crystal  symmetry  system  theory  remark  result
WMoN2  P3m1  +1% biaxial strain in the (0001) plane  SevenNet-0 (machine-learned potential)  -  E(ε) − E(0) 3.921 meV per atom; half-trace of the in-plane stress tensor (compression negative) 5.912 GPa
InFeNP  Pmm2  biaxially strained by +3% in the (001) plane  PET-OMAD-S (machine-learned potential)  -  E(ε) − E(0) 17.08 meV per atom; half-trace of the in-plane stress tensor (compression negative) 5.881 GPa
lithium niobium bismuth oxide Li2NbBiO6  R3  biaxially strained by +2% in the (0001) plane  HSE06  -  calculated smallest valence-to-conduction band gap at the same k-point 0.330 eV
Mn6GaSnC2  P4/mmm  -  LDA  -  formation energy -0.1 eV per atom
gallium aluminum oxide Ga3AlO6  R3  uniaxial strain ε = +2.4% along [1-100]  PBEsol  -  length of lattice vector a 5.026 angstrom; unit cell dimension c 13.28 angstrom; mass per unit volume 5.792 g/cc; average nearest-neighbor distance 1.906 angstrom; shortest bond length from Ga to its first coordination sphere 1.912 angstrom; maximum distance from Ga to its first-shell neighbors 2.143 angstrom
Se3Cl2  P21/c  -  LDA  -  volume 23 Å³/atom
indium gallium aluminum phosphide InGa2AlP4  Cm  -  HSE06@PBE  -  calculated smallest valence-to-conduction band gap at the same k-point 2.096 eV
pyrochlore Y2Mn2O7  -  -  r2SCAN+rVV10  doubtful: it includes the strain energy of another functional's geometry  formation energy -3.0 eV per atom
Pr2MoN2O2  P-6m2  pressure: 2.5 GPa  PBE+U  -  total magnetic moment per atom 0.7 μB per atom
Bi2Ga2As3Br3  -  free-standing 2D crystal  rVV10  doubtful  ionisation energy 5.8 eV
Sn3Ge3Si6N16  P1  (010) biaxial strain, ε∥ = -2.25%, ε⊥ = 0  r2SCAN  -  average electron effective mass 0.37 m₀
Na8InHg3Pb4  P-6m2  +3% biaxial strain in the (0001) plane, other dimensions held  r2SCAN  -  calculated Eg 0.0 eV